{"formula": "diniobium pentoxide", "sg": "P212121", "case": "at a temperature of 600 K", "xc": "r²SCAN", "κL,a [W/(m·K)]": 1.9, "lattice thermal conductivity along the b axis [W/(m·K)]": 1.4, "lattice part of the thermal conductivity along c [W/(m·K)]": 1.8}
{"formula": "Cu6SnWSe8", "sg": "F-43m", "case": "at 600 K", "xc": "r²SCAN", "median mean free path (MFP) of heat-conducting phonons [nm]": 94, "median vg of heat-carrying phonons [km/s]": 1.6, "κ-weighted median phonon relaxation time [ps]": 48}
{"formula": "dirubidium tungstate", "sg": "C2/m", "xc": "r²SCAN", "ωLO,max [cm^-1]": 937}
{"formula": "CeRuPO", "sg": "P4/nmm", "xc": "r²SCAN", "V/N [A^3/atom]": 16.2}
{"formula": "V4SiSe4S4", "sg": "F-43m", "xc": "r2SCAN+U and PBEsol+U", "remark": "signs depend on the cell's orientation", "piezoelectric modulus d34 [pC/N]": -1.7, "piezoelectric modulus d36 [pC/N]": 2.7}
{"formula": "C4Ca2FeMgO12", "sg": "P-1", "xc": "r2SCAN+U", "calculated band gap [eV]": 3.25}
{"formula": "Ga3K", "sg": "I-4m2", "case": "at a temperature of 300 K", "xc": "r²SCAN", "third-order anharmonic force in classically sampled thermal configurations as a percent of the harmonic force": 21, "percentage share of four-phonon interactions in the scattering of heat-conducting phonons": 8, "Wigner coherence term as a percentage of total κL": 13}
{"formula": "MgN5O2P3Sr", "sg": "P21/c", "xc": "r²SCAN", "P–O nearest-neighbor distance [Å]": 1.55, "P–N nearest-neighbor distance [Å]": 1.62, "Mg–O nearest-neighbor distance [Å]": 2.04, "Sr–O nearest-neighbor distance [Å]": 2.57}